{"compound": "α-cristobalite SiO2(101) with 4.9 single silanols per nm²", "system": "reaction Si-O-H* + Zr(NMe2)4 → Si-O-Zr(NMe2)3* + HNMe2 (next cycle's ligand exchange; following O-H* + SiCl4 → O-SiCl3* + HCl and then O-SiCl3* + H2O → O-SiCl2(OH)* + HCl and then O-SiCl2(OH)* + H2O → O-SiCl(OH)2* + HCl and then O-SiCl(OH)2* + H2O → O-Si(OH)3* + HCl; the grafted Si is bonded to one O of the surface), 1.63 nm² cell", "method": "r2SCAN+rVV10", "Zr–O interatomic distance for the new bond in the product structure [Å]": 2.01}